{"compound": "alpha-germanium selenide", "space_group": "Pnma, orthorhombic", "system": "interstitial Ni (Ni_i)", "method": "HSE06 hybrid DFT", "distance from the Ni atom to its nearest neighbour, Ge (charge +2) [Å]": 2.35, "distance from the Ni atom to its nearest neighbour, Ge (charge +1) [Å]": 2.31, "distance from the Ni atom to its nearest neighbour, Ge (charge 0) [Å]": 2.28}